Computed values

According to LAK, Ti2MoWGe4Si4 [C222] (remark: doubtful: it includes the strain energy of another functional's geometry) has a formation energy of -0.14 eV per atom.

According to r²SCAN-L, Nb5VC6 [P-3m1] (remark: doubtful: it includes the strain energy of another functional's geometry) has a formation energy of -0.62 eV per atom.

According to DFT-PBEsol, Ru3Ni2Al5 [P4/mmm] has a formation energy of -0.66 eV per atom.

According to vdW-DF2, ZnAl2SnO6 [P-3m1] has a formation energy of -2.40 eV per atom.

According to DFT-PBEsol, ordered MgSe0.5Te0.5 [I-42d] has a formation energy of -1.01 eV per atom.

At the WC level, SnPtO4 [I4_1md] (remark: doubtful: it includes the strain energy of another functional's geometry) shows a formation energy of -1.10 eV per atom.

According to r²SCAN+SOC, MgHfRh4Zn2 [P4/mmm] has a formation energy of -0.72 eV per atom.

According to PET-OMat-S (machine-learned potential), Tl3SbS3 [R3m] has a formation energy of -0.35 eV per atom.